Calculated properties

When a two-dimensional (2D) nanosheet of WMoTeS₃ is calculated with optB88-vdW, the enthalpy of mixing from the two-dimensional end members WMoTe₄ and WMoS₄ of the same structure type is -33.23 meV atom⁻¹.